Cd2AuCs (No. 160) by vdW-DF3-opt2 -> crystal density 6.89 g/cm3, formation energy with respect to competing phases 17 meV atom⁻¹, DOS at EF 0.43 per eV per atom
Al2Fe8Si (No. 12) by r2SCAN -> average volume per atom 12 Å^3/atom
CuPO3F (P-1) by HSE06+D3 -> net magnetic moment μ 0.0 Bohr magnetons per atom
pyrite-type ZnSe2 by HSE06 -> calculated smallest direct gap 2.00 eV
Zr2NiGa3 (Cm) by linear response in r2SCAN -> λe-ph 0.36
GaNi3Ti4 (No. 166) by r2SCAN -> average volume per atom 14 Å^3/atom
AlFeCo2(331) surface (No. 225) by r2SCAN -> surface energy σ 2.8 J/m²
Fe2CsAs2 (No. 139) by r2SCAN -> K0 35 GPa
In2TiMg (No. 123) by r2SCAN+rVV10 -> crystal density 6.12 g/cm3, formation energy with respect to competing phases 67 meV atom⁻¹, cohesive energy 3.16 eV/atom, DOS at EF 0.53 per eV per atom
Sr3N2 (No. 206) by the Bethe-Salpeter equation (on r2SCAN's bands) -> Eb^BSE (lowest singlet exciton) 0.112 eV, energy of the first non-dark singlet exciton relative to the lowest singlet 112 meV
ZnLa2BaO5 (No. 140) by r2SCAN -> ΔHf -3.1 eV/atom
CoRu (Pmma) by r2SCAN -> K0 249 GPa
GaZn3Li (No. 63) by r2SCAN -> ΔHf -0.1 eV/atom
InGeO2 (No. 160) by r2SCAN -> net magnetic moment μ 0.0 Bohr magnetons per atom
InBaGeH (No. 156) by HSE06 -> calculated bandgap energy 0.8 eV
trirutile WCr2O6 by r2SCAN -> largest local moment 2.36 μ_B, saturation magnetization 0.00 T, energy advantage of parallel spin alignment over the best alternative arrangement -23 meV per magnetic atom [experiment: ordered moment = 2.1 μB (tetragonal, for Cr, neutron diffraction)]
In3Ti10Sb3 (No. 189) by r2SCAN -> net magnetic moment μ 0.0 Bohr magnetons per atom
SrAg4Cd (Cmmm), (100) surface by r2SCAN -> surface energy σ 0.8 J/m²
cementite-type Fe3B(121) surface by r2SCAN -> surface energy σ 2.7 J/m²
TaW7 (Im-3m) by r2SCAN -> average volume per atom 16 Å^3/atom
Ti4BaO9 (No. 59) by r2SCAN -> ΔHf -3.4 eV/atom
ReSc3O (No. 12) by the Boltzmann equation for a metal (on r2SCAN's electron-phonon coupling, with PBEsol's spin-orbit correction) -> electron mean free path λ at room temperature (r2SCAN, with any SOC correction) 2.9 nm, phonon contribution to the electrical resistivity at room temperature at the r2SCAN level, with any spin-orbit coupling (SOC) correction included 90.28 μΩ·cm, line resistivity at 8 nm linewidth and 300 K (square cross-section, r2SCAN with any spin-orbit coupling correction) 92.0 μΩ·cm, τ_Drude (300 K, r2SCAN, SOC-corrected where applicable) 9.2 fs, resistivity anisotropy ρ_max/ρ_min 1.71, minimum eigenvalue of the electron-phonon resistivity tensor ρe-ph at room temperature 77.48 μΩ·cm
TbK3F6 (No. 14) by r2SCAN -> ΔHf -3.6 eV/atom
RhErSr3O6 (No. 167) by BSE on r2SCAN -> O K-edge linear dichroism 0.72 Mb, Bethe-Salpeter exciton binding energy Eb of the first O 1s absorption peak 2.2 eV